Computed values

With r2SCAN+rVV10, we obtain for the reaction SnH4(g) → SnH3* + H* (dissociative adsorption) at the two atoms of one dimer (bare Ge and bare Ge) on otherwise Cl-covered Ge(001)-2×1 (2.56 nm² cell) a length of the new Sn-Ge bond in the product of 2.64 Å and a length of the new H-Ge bond in the product of 1.53 Å.